Calculated properties

According to DFT (r2SCAN), nitrogen substituting for oxygen in amorphous indium gallium zinc oxide (In:Ga:Zn = 2:1:1) (at an O site originally bonded to Ga at 1.83 Å, Ga at 1.88 Å, In at 2.12 Å) (remark: a learned potential made the glass; not checked against measurements, and a related check on crystals missed; one site in one model) has a (-/+) level relative to the valence band maximum of 0.75 eV.

According to DFT (r2SCAN), a native O interstitial (O$_{i}$) in polar orthorhombic HfO$_{2}$ (#29) (in its lowest form at each charge) (remark: not checked against measurements) has a defect relaxation volume for q = 0 of 6.7 Å³, a biaxial strain coefficient of the formation energy, (001) plane, tensile strain positive, charge state q = 0 of -44 meV/% and a strain derivative of the defect formation energy under uniaxial tension along [100], charge state 0 of -19 meV/%.

According to LAK on r²SCAN geometries, a Zn atom (bonded to 5 O; 3.59 Å from the defect) at an O vacancy (charge 0; the missing O was bonded to 1 Ga and 2 Zn; nearest metals Ga at 1.5 Å, Zn at 1.7 Å, Zn at 1.9 Å, Ga at 2.7 Å and Ga at 2.7 Å) in amorphous InGaZnO$_{4}$ generated with a cooling rate of 270 K/ps (remark: such values missed their lab check; a learned potential made the glass; includes a lasting rearrangement of the glass) has a ⁶⁷Zn C_Q of 19.6 MHz.

According to PBE0-D3(BJ)/SMD//B3LYP-D4 with 12 explicit outer waters, the substitution step from [TeO(OH)$_{5}$]⁻ to [TeO(C$_{2}$H$_{3}$O$_{2}$)(OH)$_{4}$]⁻ in water (C$_{2}$H$_{4}$O$_{2}$ consumed, H$_{2}$O released) (ligand, in any protonation state: acetate) (remark: not checked against measurements, and ωB97M-V/SMD's mean absolute error on binding constants is 1.8 log units) has a logarithm of the equilibrium constant (log_10 K) at 25 °C of -1.0.